Calculations on InMe3 adsorbed on bare 4H-SiC(11-20) (adsorbed without dissociation, 0.93/nm²) with r2SCAN+rVV10 (remark: partly dissociated, with a bond stretched by over 18%; at best metastable, as a reacted form is lower in r2SCAN+rVV10) yield a minimum In-C distance between adsorbate In and surface C of 2.10 Å, a minimum C-Si distance between adsorbate C and surface Si of 1.91 Å, a largest In-C bond length change, adsorbed minus free molecule of 0.520 Å and a largest C-H bond length change, adsorbed minus free molecule of 0.013 Å.